Calculated properties

Compound, System, Theory, Remark, Shortest Rh-Rh distance within the cluster [Å], Shortest distance to a surface Cl atom [Å], Net Bader charge on the cluster [e], Net Hirshfeld spin moment on the cluster [μB], Adhesion energy against the free cluster frozen in this shape (positive if bound) [eV]
"Rh_3 on low-temperature (α) cristobalite SiO2(101), 4.9 Cl·nm⁻²", lowest heaped or upright form, r²SCAN+rVV10, "the heaped form may be barely stable, or a saddle", 2.35, 2.46, 0.01, 3.0, 1.27